amorphous InGaZnO4 (a-InGaZnO4), Ga atom (bonded to 5 O; 2.52 Å from the defect) at interstitial H (charge +1; as a hydroxyl; nearest metals Zn at 2.5 Å, Ga at 2.5 Å, In at 2.6 Å, In at 3.4 Å and In at 3.4 Å) by r2SCAN (remark: such values missed their lab check; a learned potential made the glass) -> ⁷¹Ga quadrupole coupling C_Q (eQV_zz/h) -6.3 MHz, quadrupole asymmetry parameter η 0.51